DFT results

We ran DFT (r2SCAN) on MnIr₇ in #225 (remark: not the ground state) and found that its volume per atom is 14.1 A^3/atom.
We ran DFT (PBEsol) on Mo₂CuAl in #139 and found that its volume per atom is 14.2 A^3/atom.
We ran r2SCAN+D3(BJ) on Kr in P63/mmc (at 3 GPa) (remark: without LO-TO splitting) and found that its top zone-centre optical mode is 107 cm-1.
We ran DFT (LDA) on TlAl3P4 in P3m1 and found that its single-crystal elastic constant C13 is 41.56 GPa, its single-crystal elastic constant C33 is 166.0 GPa, its single-crystal elastic constant C44 is 33.09 GPa, its Hill-averaged Poisson ratio is 0.281, its polycrystalline P-wave velocity is 5.844 km s⁻¹ and its polycrystalline shear wave velocity is 3.224 km s⁻¹.
When K₄H₂O₂BrCl in #6 is calculated with PBEsol+D3(BJ), the average electron effective mass is 0.42 m_0.
We ran BEEF-vdW on HfSnGe₂O₈ in #82 and found that its enthalpy of formation is -2.09 eV per atom.
We ran optB88-vdW on Ba₄SrTe₅ in #166 (+3.6% strain along the [0001] axis, no transverse cell relaxation) and found that its calculated Eg (direct) is 2.049 eV.
When Sr₂SnPbSi in #6 is calculated with PET-MAD-S 1.6 (machine-learned potential) (remark: without LO-TO splitting), the top zone-centre optical mode is 284 cm-1.
When Ir₂NiCoAl₄ in #65 is calculated with DFT (PBEsol), the enthalpy of formation is -0.78 eV per atom.
When Zn2SiO4 in Cmc21 is calculated with DFT (PBEsol), the mh* (harmonic average over directions) is 1.105 m_0 and the highest zone-center phonon frequency of the computed cell is 801.6 cm-1.
When Cu₂In₂Te₃S in #5 is calculated with hybrid DFT (HSE06), the calculated energy band gap is 0.96 eV.
We ran DFT (LDA) on Hg₄SSeTe₂ in #160 and found that its enthalpy of formation is -0.13 eV per atom.
When Fe₂Pd₄CuPt in #65 is calculated with EAM (force field), the polycrystalline shear wave velocity is 2.172 km s⁻¹ and the Debye temperature ΘD from the average sound velocity is 304.9 K.
When Sn2GeSi in Pmm2 is calculated with DFT (r2SCAN), the unit-cell edge length a is 4.242 Å, the length of lattice vector b is 4.295 Å, the cell parameter along the c axis is 6.116 Å, the mass density is 5.040 g/cc, the average nearest-neighbor distance is 2.558 Å and the minimum first-shell distance around Si is 2.491 Å.
When RbInO2 in R3m is calculated with PET-OMAD-S+D3(BJ) (machine-learned potential), the volume per atom is 15.0 A^3/atom.
When Ag₂FeSnS₄ in #42 is calculated with DFT (PBEsol), the maximum local spin moment is 2.996 μ_B.